Calculated properties

NbRuP (space group Pnma), (010) surface, 5.6 Å film by hybrid DFT (HSE06) => WF 4.42 eV
TaS2, sheet by vdW-DF-cx (remark: doubtful: the cell's symmetry or starting geometry may have kept it from a lower structure) => WF 6.07 eV
tetragonal Co8W (space group I4/mmm), (001)-oriented surface, 7.0 Å thick layer by DFT (PBEsol) => WF 4.77 eV
Pt2YMg, (110) film, ca. 7 Å thick, outermost magnesium exchanged for indium by optB86b-vdW => WF 4.07 eV
Zr2TiZn3, (101) film, about 12 Å thick ({310} on the underlying cubic axes), with Cu for the outermost Zn by DFT (r2SCAN) (remark: doubtful: the cells may be in different spin or electronic states, so their differences needn't come from the stated change) => WF 3.93 eV
hexagonal HfN (space group P63/mmc), (10-10)-oriented surface, 10.8 Å thick layer by DFT (r2SCAN) => WF 3.94 eV; vs experimental value: HfN (Fm-3m): work function = 3.7 eV
SnGeTe3 (space group P-31m), sheet, 1 layer by BEEF-vdW => WF 5.23 eV
Rh3Ga (space group Pm-3m), (111) surface, 6.6 Å film by DFT (LDA) => WF 5.23 eV
Pd2PtGe2 (space group Cmc21), (010) surface, 20.4 Å film by r2SCAN+SOC => WF 4.61 eV
Ta3Nb5 (space group P4/mmm), (110) surface, 11.6 Å film by DFT (r2SCAN) => WF 4.65 eV
tetragonal In3HfSc2 (space group P4/mmm), (110)-oriented surface, 6.7 Å thick layer by DFT (PBEsol) => WF 3.90 eV
HRhS2, As_S (4-fold site) in a sheet, sublattice concentration 1/16 by DFT (LDA) (remark: doubtful) => WF 5.52 eV
Pd5Zn4Al (space group P4/mmm), (110) surface, 8.6 Å film by HISS => WF 4.73 eV
tetragonal Ir2Hf2Ca (space group I4/mmm), (100)-oriented surface, 6.6 Å thick layer by optB86b-vdW => WF 3.96 eV
PdNi3 (space group C2/m), (010) surface, 3.9 Å film by DFT (LDA) => WF 4.56 eV
monoclinic ordered MoSe0.5Te1.5 (space group Pm), sheet, 3 monolayers by DFT (LDA) (remark: doubtful) => WF 4.64 eV